Calculated properties

adsorbate-free Cu (111) facet, surface Cu atom (bonded to H and 9 Cu; 0.1 Å above the adsorbate-free surface's top heavy atom; one of 3 alike) beside the adsorbed product of the step BH3 → BH2* + H*, coverage 1.14 per nm²
functional: r2SCAN on r2SCAN+rVV10 geometries
remark: the product may have lower forms
ground-state QTAIM charge of Cu: 0.07 e
QTAIM charge of Cu in the presence of the core hole, including the hole's charge: 0.56 e
initial-state Cu 2p3/2 CLS range over like atoms (max − min): 0.09 eV